First-principles data

iron in Pmmm, No. 47 by r²SCAN -> net magnetization 2.68 μB per atom [measured: Fe (Im-3m): saturation moment per atom 2.2 μB (bulk)]
lead pyrotantalate in C2/c, No. 15 by r2SCAN+rVV10 -> net magnetization 0.00 μB per atom